Simulation summary

compound; space group; functional; rigidity modulus [GPa]; Young modulus [GPa]; Poisson's coefficient ν; density [g/cm3]; modulus of hydrostatic compression [GPa]; universal elastic anisotropy index
SrCuMg(PO4)2; P-1; r2SCAN; 52.4; 133; 0.27; 4.03; 92.8; 0.36